Compound	Space group	Case	Theory	Remark	Energy of substitution [eV]
ordered Mg0.2Zn0.8O	R3m, no. 160	nitrogen substituting for oxygen (NO) (site 2 of 5), 1/20 substitution	r2SCAN meta-GGA	-	4.7
TiCrN2	P-3m1, no. 164	tin substituting for chromium (SnCr) (site 1 of 2), 1/12 substitution	HSE06 hybrid DFT	not the ground state	4.0
MgSnF6	R-3, no. 148	bismuth substituting for tin (BiSn), 1/4 substitution	PET-OMat-S+D3(BJ) (machine-learned potential)	-	2.7
Ti4MoC5	R-3m, no. 166	nitrogen substituting for carbon (NC) (site 1 of 3), 1/20 substitution	MACE-MPA-0 (machine-learned potential)	-	-2.0
VPt3S4Se4	-	Fe substituting for Pt (next to 3 S and 3 Se) in a sheet, 1 in 9	BLYP	doubtful: it includes the strain energy of another functional's geometry	0.4
Ag2CuPSe4	I-4, no. 82	silicon substituting for phosphorus (SiP), 1/5 substitution	SevenNet-l3i5 (machine-learned potential)	-	-1.1
fluorite-type Sn₂Pt	-	Re at the Sn position, 1-in-16 replacement	DFT-LDA	doubtful: it includes the strain energy of another functional's geometry	3.0
Nb3Te	Pm-3n, no. 223	indium substituting for niobium (InNb), 1/24 substitution	rev-vdW-DF2	doubtful: it includes the strain energy of another functional's geometry	2.2
AgCuAl2Te4	I-4, no. 82	bismuth substituting for tellurium (BiTe), 1/16 substitution	DFT-LDA	doubtful: it includes the strain energy of another functional's geometry	1.5
Ti3Mo3Ru7	R3m, no. 160	hafnium substituting for molybdenum (HfMo) (next to 4 Mo and 12 Ru), 1/12 substitution	r2SCAN meta-GGA	-	-2.1
VTe2	P-3m1, no. 164	titanium substituting for vanadium (Ti_V), 1/9 substitution	r2SCAN+rVV10	-	-1.4
ordered PtS0.75SeTe0.25	P1, no. 1	nitrogen substituting for sulfur (NS) (site 2 of 3), 1/6 substitution	PET-OMat-S+D3(BJ) (machine-learned potential)	-	3.4